First-principles data

Task: estimate the r2SCAN-D4//PBE0-D3(BJ) result for the gas-phase reaction MoCpH(CO)3 + H2 → MoH2(CO)3 + CpH (remark: not checked against measurements).
Answer: reaction enthalpy at 298 K 312.2 kJ/mol

Q: What does transition-state theory on HSE06-D3(BJ)//r2SCAN+rVV10 give for the reaction N-H* + Hf(MeCp)2Me(OMe) → N-Hf(MeCp)2(OMe)* + CH4 (Hf(MeCp)2Me(OMe) = methoxo(methyl)bis(methylcyclopentadienyl)hafnium) at a full inhibitor layer of acetylacetone (enol) (bound by Hacac + NH2* → C5H7O2* + NH3; 3.4 per nm²) on amorphous Si3N4 surface with 4.3 NH2 nm⁻² and 4.3 NH nm⁻² (1.16 nm² supercell, gas pressure 10 Pa) (remark: not checked against measurements; from a constrained structure, not a true saddle; its edge-sharing tetrahedra may be unusually reactive; one patch of a glass that a learned potential made; the slab has a lower form; with estimated vibrations)?
A: The log10(k/s⁻¹) from the adsorbed state at 250 °C is -66.2.

Task: estimate the PBEsol on rescaled r2SCAN geometries result for F trapped at a vacancy in cubic Cu (Fm-3m) (nearest neighbors of F: 12 Cu) (remark: not checked against measurements; it has a very soft mode at the vacancy, so its vibrations are rough).
Answer: vacancy trap binding energy for the fluorine interstitial (attraction positive, r2SCAN ZPVE included) 2.29 eV

Task: estimate the LAK on r2SCAN geometries result for an O atom (bonded to 4 In; 3.88 Å from the defect) at an O vacancy holding one H (charge -1; as H on metal; the missing O was bonded to 2 In and 2 Ga; nearest metals Ga at 2.0 Å, In at 2.1 Å, In at 2.2 Å, Ga at 2.2 Å and In at 3.5 Å) in In-Ga-Zn oxide (amorphous, 3:2:1 metal atomic ratio) (remark: such values missed their lab check; a learned potential made the glass; metals trap two of the electrons, and in HSE06 such forms are almost never as stable as charge +1).
Answer: ¹⁷O quadrupolar coupling constant C_Q 1.56 MHz

Q: What does r2SCAN give for a Ga atom (bonded to 4 O; to 5 O without the defect; 2.62 Å from the defect) at an O vacancy (charge 0; the missing O was bonded to 3 Ga; nearest metals Ga at 1.5 Å, Ga at 1.7 Å, Ga at 2.6 Å, Ga at 3.4 Å and Zn at 3.4 Å) in In-Ga-Zn oxide (amorphous, 1:2:1 metal atomic ratio) (remark: not checked against measurements; a learned potential made the glass; with the core hole its sign may differ)?
A: The initial-state Ga 1s binding energy relative to the average for gallium in the defect-free film is -0.31 eV and the Ga 1s BE shift (initial state only, same atom, defective minus pristine) is -0.01 eV.

Task: estimate the ωB97X-D3(BJ) result for gaseous Mg(vinyl)Cl⁻ (doublet, anion of: chloro(vinyl)magnesium).
Answer: zero point energy (ZPE) 1.123 eV, lowest vibrational frequency in the harmonic approximation 45 cm^-1 and highest ν_harm 3116 cm^-1

Q: What does rev-vdW-DF2 give for RhF4* on the Si-terminated RhSi(011) surface (MnP structure type, axes b < a < c)?
A: The change in zero-point energy upon adsorption is 0.02 eV, the net atoms-in-molecules (AIM) charge of the adsorbate is -1.89 e, the adsorption-induced work function change at a coverage of one adsorbate per 1.58 nm² is 0.38 eV and the highest unscaled harmonic adsorbate frequency ω_max is 523 cm^-1.

Q: What does LAK on r2SCAN geometries give for an O atom (bonded to 2 In and 1 Ga at 1.90 to 2.12 Å) in amorphous InGaZnO4 of low density (5.24 g/cm³) (defect-free, quenched sample 4) (remark: such values missed their lab check; a learned potential made the glass)?
A: The ¹⁷O quadrupolar coupling constant C_Q is 3.36 MHz.

Q: What does r2SCAN+rVV10 give for the removal of one surface atom as AlBr3(g) on NiAl(110) + 8.7 Br/nm² (adsorbed on the bare surface) (in-plane supercell area: 0.92 nm2) (remark: not checked against measurements; an upper bound)?
A: The ΔE_removal at the most favorable site found, with any ligands drawn from the surface is 2.62 eV.

Task: estimate the transition-state theory on ωB97M-V//r2SCAN+rVV10 result for tricarbonyl(trimethylenemethane)ruthenium adsorbed on a full inhibitor layer of butanethiol (bound by BuSH + OH* → C4H9S* + H2O; 3.1 per nm²), less one molecule per cell, on OH-terminated amorphous Ta2O5 (4.7 OH nm⁻²) (1.27 nm² periodic slab model) (remark: not checked against measurements; one patch of a glass that a learned potential made; the slab has a lower form; with estimated vibrations).
Answer: Arrhenius E_des for intact molecular desorption at 250 °C 0.94 eV, log10(k_des/s⁻¹) for molecular desorption at 150 °C 6.3, log10(k_des/s⁻¹) for molecular desorption at 250 °C 8.5 and log10(k_des/s⁻¹) for molecular desorption at 350 °C 9.9

Q: What does B2GP-PLYP-D3(BJ)//ωB97X-D3(BJ) give for the gas-phase dissociative electron attachment e⁻ + InMe2(CH2tBu) → InMe(CH2tBu)⁻ + CH3 (remark: not checked against measurements)?
A: The 0 K thermochemical threshold energy is 1.31 eV.

Q: What does transition-state theory on r2SCAN+rVV10 give for an individual Mn adatom on monolayer graphene (remark: this method missed its lab check on barriers; the prefactor is assumed, and may be tenfold off)?
A: The k_hop per path along the easiest direction (T = 25 °C) is 4.8e+10 s⁻¹ and the k_hop per path along the easiest direction (T = 100 °C) is 1.6e+11 s⁻¹.

Task: estimate the r2SCAN-D4//ωB97X-D3(BJ) result for the reaction AlF2(NH2)(g) + e⁻ → AlF(NH2)⁺(g) + F⁻(g) + e⁻ (remark: not checked against measurements).
Answer: 0 K thermochemical threshold energy 11.08 eV

Q: What does RPBE give for interstitial hydrogen at the coincidence boundary between the (110) face of tetragonal MoSi2 and the N-terminated TiN(111) surface (1 solute per 0.71 nm², 4:9 surface unit cell match, twist angle 0.1°, TiN strain 0.9% and 0.6%) (remark: the same calculation in r2SCAN missed its lab check; an idealized interface, with no sites tried inside the TiN; the fracture surfaces are metastable)?
A: The Rice-Wang strengthening energy per solute atom (positive = strengthening, negative = embrittling), solute remaining on the TiN surface is -1.10 eV.

Task: estimate the PBE0-D3(BJ) result for the gas-phase reaction GaH2Et → GaH3 + C2H4 (remark: the same calculation in ωB97M-V missed its lab check).
Answer: ΔH^‡(298 K), single step 130.9 kJ/mol and one-step entropy change on activation at 298 K and 1 bar -21 J/(mol K)

Q: What does transition-state theory with Eckart tunneling on ωB97M-V//ωB97X-D3(BJ) give for the exchange reaction SiCl4(g) + AlI3(g) → SiCl3I(g) + AlClI2(g) (remark: not checked against measurements)?
A: The log₁₀[k∞(100 °C)/(cm³ molec⁻¹ s⁻¹)] is -25.7, the log₁₀[k∞(200 °C)/(cm³ molec⁻¹ s⁻¹)] is -23.5, the log₁₀[k∞(300 °C)/(cm³ molec⁻¹ s⁻¹)] is -22.0 and the log₁₀[k∞(400 °C)/(cm³ molec⁻¹ s⁻¹)] is -20.9.